First-principles data

Crystal & Space group & System & Functional & Remark & Largest on-site spin moment [μ_B] \\
\hline
MnPZr(010) slab & Pnma & 3.6 Å thick & HSE & doubtful: the result may owe much to the strain of another method's geometry & 3.523 \\
Sr4RuFe3O12 & P4/mmm & - & optPBE-vdW & - & 3.262 \\
FeO$_{6}$Pd$_{2}$ & P$\bar{3}$1m & isolated sheet, 1 ML & r²SCAN+rVV10 & doubtful & 3.430 \\
FeRu$_{3}$Sc$_{4}$(100) slab & I4/mmm & 4.5 Å thick & r²SCAN & - & 2.964 \\
Cs$_{2}$H$_{2}$Pd & Pnnm & neutral missing H atom, 30-site supercell & HISS & doubtful: the result may have an error that comes from the set-up or the analysis & 0.045 \\
HoCrO4 & I41/amd & - & MS1 & - & 3.792 \\
CrGeO$_{4}$ & I4$_{1}$md & - & HSE & - & 1.862 \\
O$_{6}$S$_{2}$Sm$_{6}$Te & P$\bar{3}$1m & - & HSE & - & 4.903 \\
FeLaSi$_{2}$ & P2$_{1}$/m & neutral Fe-on-Si antisite defect (3-fold site), 32-site supercell & r²SCAN & doubtful & 2.763 \\
Br$_{2}$Cl$_{4}$Cs$_{2}$Ir(100) slab & I4/mmm & 7.4 Å thick & r²SCAN & - & 0.602 \\
GdNiBi & F-43m & - & SOGGA & - & 6.812 \\
BaBrH$_{5}$O$_{3}$ & P4/nmm & N replacing O (1-fold site), 1 out of 12 & r²SCAN+D3(BJ)-ATM & doubtful: the result may have an error that comes from the set-up or the analysis & 0.297 \\
F$_{6}$Mn$_{2}$Sr & P$\bar{3}$1m & - & r²SCAN & - & 4.432 \\
GdNbO$_{6}$Sr$_{2}$ & P2$_{1}$/c & Y replacing Sr, x_Y = 25% & PBEsol+U & - & 6.880 \\
Sr2FeAlO6 & P4/mmm & Si substituting for Al, 1 in 4 & HSE & - & 3.232 \\
IMg$_{4}$S$_{4}$Te$_{11}$Zn$_{12}$ & Cm & - & GGA-PBEsol & doubtful & 0.000 \\